| compound | case | method | remark | Gibbs free energy at 25 °C of the upper point relative to the lower point (points taken from the ωB97M-V barrier) [kJ mol⁻¹] |
|---|---|---|---|---|
| aqueous cleavage of the Si-N bond of Si(OPO(OH)2)(OH)2-NHSiH3 (a cluster model of nitride in phosphoric acid) by OH⁻ | associative attack at 1 molar etchant, with 3 more water molecules included explicitly | B3LYP-D4/C-PCM | this method missed its lab check; ωB97M-V's Si-N barriers are far below those from measured etch rates | 63.2 |